DFT results

According to HISS, ZnCd5Se6 (#5) (remark: doubtful: it includes the strain energy of another functional's geometry) has an energy of mixing from ZnSe and CdSe in the P6222 structure of 6.941 meV/atom.